With LDA, we obtain for rutile WO2 (P42/mnm) (on the lattice of IrO2) a calculated E_gap of 0.00 eV.
Calculations on tetragonal AlYN2 (I4_1/amd) with RPBE yield a calculated E_gap of 1.21 eV.
With HSE06, we obtain for SrMg2Bi2 (P-3m1) (on the lattice of CaMg2Bi2) a calculated E_gap of 1.14 eV.
With PBE+D3(BJ), we obtain for Al2B2N3P (Pmm2) a calculated E_gap of 0.99 eV.